## tetragonal Hf3GeO8 [I-42m, #121], Lu-for-Hf substitution (8-fold site), 1 in 12
DFT-PBEsol results
remark: doubtful
net spin moment of the cell: 0.471 μB
largest spin moment on one atom: 0.025 μB

## orthorhombic Hf2TiGeO8 [Pmmm, #47], Nb-for-Ti substitution, 1 in 4
DFT-PBEsol results
remark: doubtful
net spin moment of the cell: 0.471 μB
largest spin moment on one atom: 0.082 μB

## beta-Li3TaO4 [C2/c], Sn substituting for Ta, 1 in 4
r²SCAN+D3(BJ)-ATM results
net spin moment of the cell: 1 μB
largest spin moment on one atom: 0.352 μB

## orthorhombic HfSi2C3 [Imm2, #44], Lu-for-Hf substitution, 1 in 9
DFT-r2SCAN results
net spin moment of the cell: 0.998 μB
largest spin moment on one atom: 0.186 μB

## trigonal Cs3RbK2Sb2 [P3m1, #156], Ba-for-K substitution (site 1 of 2), 1 in 8
DFT (LDA) results
remark: doubtful
net spin moment of the cell: 0.000 μB
largest spin moment on one atom: 0.000 μB

## rhombohedral Mn2FeWO6 [R3, #146], neutral Cu interstitial, 40-atom cell
DFT-HSE06 results
net spin moment of the cell: 15 μB
largest spin moment on one atom: 4.289 μB

## orthorhombic Cs4AuBr3 [Cmmm, #65], Se-for-Br substitution (site 1 of 2), 1 in 12
r²SCAN+D3(BJ)-ATM results
net spin moment of the cell: 1 μB
largest spin moment on one atom: 0.852 μB

## trigonal GaAlPAs [P3m1, #156], Si-for-P substitution, 1 in 9
mTASK results
remark: doubtful
net spin moment of the cell: 0.253 μB
largest spin moment on one atom: 0.031 μB

## NbVO5 [Pnma], H substituting for O (site 3 of 4), 1 in 20
DFT-PBEsol results
remark: doubtful
net spin moment of the cell: 0.405 μB
largest spin moment on one atom: 0.048 μB

## trigonal Ca3Fe3Si2SbO14 [P321, #150], neutral Si vacancy, 46-atom cell
DFT-r2SCAN results
remark: not the ground state; doubtful
net spin moment of the cell: 26 μB
largest spin moment on one atom: 3.907 μB

## wolframite-type MgMoO4 [P2/c], Ag substituting for Mg, 1 in 4
DD-r²SCANH results
net spin moment of the cell: 1 μB
largest spin moment on one atom: 0.562 μB

## trigonal LaCrP2O8 [P-3, #147], Sn-for-P substitution, 1 in 6
WC results
net spin moment of the cell: 8 μB
largest spin moment on one atom: 2.470 μB

## Sb2AsS2 [C2/m], Mo substituting for Sb (3-fold site), 1 in 12
r²SCAN+rVV10 results
net spin moment of the cell: 3 μB

## hexagonal Mg14MnGa [P-6m2, #187], neutral N interstitial, 48-atom cell
DFT-r2SCAN results
remark: doubtful
net spin moment of the cell: 12.27 μB

## monoclinic monocalcium aluminate [P21/m, #11], Be-for-Al substitution (site 2 of 2), 1 in 8
mBEEF results
remark: doubtful
net spin moment of the cell: 0.442 μB
largest spin moment on one atom: 0.186 μB

## Cd4S3Se [P-4m2], neutral Cd vacancy (next to 2 S and 2 Se), 32-atom cell
DFT-r2SCAN results
remark: doubtful: the moment doesn't fit the electron count, so bands are partly filled on this k-mesh
net spin moment of the cell: 0.774 μB
largest spin moment on one atom: 0.284 μB

## monoclinic KH3Cu2P2O8F2 [C2/m, #12], neutral F interstitial, 36-atom cell
DFT-r2SCAN results
net spin moment of the cell: 5 μB
largest spin moment on one atom: 0.924 μB

## rhombohedral Na2CaGeBr6 [R3, #146], Te-for-Br substitution (site 1 of 2), 1 in 18
DFT-PBEsol results
net spin moment of the cell: 1 μB
largest spin moment on one atom: 0.456 μB

## cubic NbOsSb [F-43m, #216], neutral Os antisite on the Sb site, 24-atom cell
MS1 results
net spin moment of the cell: 1.071 μB
largest spin moment on one atom: 0.248 μB

## trigonal GaAl3As4 [P3m1, #156], neutral Al antisite on the As site (site 4 of 4), 32-atom cell
DFT-r2SCAN results
remark: doubtful
net spin moment of the cell: 0.221 μB
largest spin moment on one atom: 0.019 μB

## monoclinic ZrO2 [P21/c], Sb substituting for Zr, 1 in 16
r²SCAN+D3(BJ)-ATM results
net spin moment of the cell: 1 μB
largest spin moment on one atom: 0.191 μB

## triclinic CsMnTe2 [P-1, #2], Cd-for-Mn substitution, 1 in 8
DFT-PBEsol results
remark: doubtful: the moment doesn't fit the electron count, so bands are partly filled on this k-mesh
net spin moment of the cell: 3.833 μB
largest spin moment on one atom: 3.546 μB

## tetragonal AgCuCdSiS4 [I-4, #82], Sb-for-S substitution, 1 in 16
N12 results
remark: doubtful
net spin moment of the cell: 0.332 μB
largest spin moment on one atom: 0.058 μB

## orthorhombic BaAl4S7 [Pmn21, #31], As-for-S substitution (site 3 of 4), 1 in 14
DFT (LDA) results
net spin moment of the cell: 1 μB
largest spin moment on one atom: 0.257 μB

## double perovskite Ba2MgUO6, neutral Mg antisite on the U site, 40-atom cell
PBEsol+U+D3(BJ)-ATM results
net spin moment of the cell: 4 μB
largest spin moment on one atom: 0.406 μB

## trigonal GaAl4BN6 [P3, #143], neutral B vacancy, 72-atom cell
DFT-PBEsol results
net spin moment of the cell: 3 μB
largest spin moment on one atom: 0.493 μB

## cubic Cs2SrCdCl6 [Fm-3m, #225], neutral Cs vacancy, 30-atom cell
vdW-DF2 results
remark: doubtful
net spin moment of the cell: 0.452 μB
largest spin moment on one atom: 0.059 μB

## monoclinic Tl2ZrBr6 [C2/m, #12], Pb-for-Tl substitution, 1 in 8
DFT-r2SCAN results
net spin moment of the cell: 1 μB
largest spin moment on one atom: 0.523 μB

## NiRhF6 [P312], neutral F interstitial, 24-atom cell
LDA+U results
net spin moment of the cell: 8 μB
largest spin moment on one atom: 1.752 μB

## trigonal ScAlN2 [P3m1, #156], Sn-for-Al substitution (site 1 of 2), 1 in 8
mTASK results
remark: doubtful: the moment doesn't fit the electron count, so bands are partly filled on this k-mesh
net spin moment of the cell: 0.875 μB
largest spin moment on one atom: 0.175 μB

## Ca3Al3Si2TaO14 [P321], Ge substituting for Al, 1 in 9
DFT-r2SCAN results
net spin moment of the cell: 1 μB
largest spin moment on one atom: 0.193 μB

## trigonal NaSrLaBr6 [P3, #143], neutral Br interstitial, 27-atom cell
GAM results
net spin moment of the cell: 1 μB
largest spin moment on one atom: 0.401 μB